Calculated properties

* HfO2 in Pca2_1, Ta–Sr complex (Ta_Hf–Sr_Hf), charge 0, spin 1/2, about C1 symmetry, nucleus: Hf with 7 O at 2.02 to 2.25 Å, 2.08 Å from the atom with the most spin: HSE06 (remark: this charge is never the stable one; the electron may be partly the host's own) net spin within the atom's Voronoi cell -0.013 electrons, spin-up minus spin-down s occupation in the atom's PAW sphere -0.001 electrons, spin-up minus spin-down p occupation in the atom's PAW sphere -0.001 electrons, integrated d spin density inside the atomic PAW sphere -0.013 electrons
* Si, F–Se complex (F_i–Se_Si), charge 0, spin 1/2, about Cs symmetry, nucleus: Si with 4 Si at 2.36 to 2.37 Å, 5.83 Å from the atom with the most spin, mean of 6 alike: r²SCAN on HSE06 geometries (remark: probably depends on the cell's size; sensitive to the k-mesh) net spin within the atom's Voronoi cell 0.006 electrons
* 4H-SiC in P6_3mc, O–Mg complex (O_C–Mg_Si), 4H polytype, charge +1, spin 1/2, on the hexagonal site of C and the quasi-cubic site of Si, about C1 symmetry, nucleus: Si with 4 C at 1.85 to 1.89 Å, 1.85 Å from the atom with the most spin, the higher in isotropic coupling's size of 2 such: r²SCAN on HSE06 geometries net spin within the atom's Voronoi cell 0.002 electrons
* HfZrO4 in Pc, Al on Zr's site next to W on Hf's site, polar orthorhombic phase, Hf and Zr in alternate (001) planes, charge -1, spin 1, about C1 symmetry, nucleus: Hf with 7 O at 2.05 to 2.25 Å, 3.53 Å from the atom with the most spin: PBEsol on HSE06 geometries net spin within the atom's Voronoi cell 0.004 electrons